Calculated properties

In2GaYN4 (Pm), uniaxial strain ∥ [001]: +1% / LDA / CBM effective mass 0.11 m0
SnZnO2 (P4mm) / GW (G0W0@PBE) / calculated E_g 2.20 eV
GaN (P-6m2) / r²SCAN+rVV10 / wavenumber of the lowest-lying optical phonon at the Brillouin zone centre (negative if imaginary) -108.3 cm-1
P2TaNbO8 (Pm) / GGA-PBE / formation energy per atom -1.98 eV/atom
WSSe (P3m1), +0.8% biaxial strain in the (0001) plane / PBE+D3(BJ) (remark: doubtful) / CBM effective mass 0.56 m0
InGaAlP3 (Cm), at p = 2 GPa / r²SCAN (remark: doubtful) / CBM effective mass 0.35 m0
TiV (R-3m) / WC / electronic DOS in a window of about ±0.2 eV centered on the Fermi energy 1.739 states/eV per atom / average Fermi velocity 3.344 10⁵ m/s
ordered Hf0.5Ti0.5S2 (P-4m2) / r²SCAN (remark: doubtful: it includes the strain energy of another functional's geometry) / formation energy per atom -1.31 eV/atom
TiVCl6 (P-31m), uniaxial strain ∥ [0001]: +1.6% / PBE+D3(BJ) / calculated E_g 0.00 eV
GdPtHgAg (F-43m) / PBEsol+U / electronic DOS in a window of about ±0.2 eV centered on the Fermi energy 0.501 states/eV per atom / average Fermi velocity 7.128 10⁵ m/s / spin polarization ratio near the Fermi energy 13.38 % / largest on-site spin moment 7.073 μB
Zn5S2SeTe2 (I-4m2) / Stillinger-Weber (force field) / C44 36.25 GPa / ν (Hill average) 0.329 / longitudinal sound speed in the polycrystalline material 5.094 km/s / speed of sound (shear waves, polycrystal) 2.570 km/s / Debye temperature from elastic constants 297.4 K
ordered AlSe0.75S0.25 (R3m) / PET-OMat-S+D3(BJ) (machine-learned potential) (remark: without LO-TO splitting) / ω_max(Γ) 462 cm-1
Pt2Pd3Ge2V3 (P3m1) / WC / net magnetization 0.57 μB per atom
SnPbGeSi3N8 (Pm), +2% biaxial strain parallel to (001) / GGA-PBE / cell volume per atom 13.2 Å³ per atom
TiSnTeSSe2, nanosheet, +0.5% in-plane biaxial strain / HSE (remark: doubtful: the step to a band edge, which was taken from another method's bands, may not hold here) / IP 5.94 eV
Nb (Im-3m) / r²SCAN / electronic DOS in a window of about ±0.2 eV centered on the Fermi energy 1.448 states/eV per atom / average Fermi velocity 5.868 10⁵ m/s